DFT results

At the rev-vdW-DF2 level, the band of the rock of CH3 bonded to N (mixed with the rock of CH3 bonded to C; the higher in wavenumber of 2 such; 3 modes per cell) at the reacting site before the step O-H* + O-Hf(NEtMe)3* → (O)2Hf(NEtMe)2* + HNEtMe (earlier: Hf(NEtMe)4 binds at O-H and loses NEtMe as HNEtMe) on amorphous SiO2 surface model (OH coverage = 4.1 nm⁻²) (1.5 nm² surface cell) (remark: such values missed their lab check in r2SCAN+rVV10; one small patch, and a learned potential made the glass) shows a harmonic wavenumber (intensity-weighted mean) of 1204 cm-1.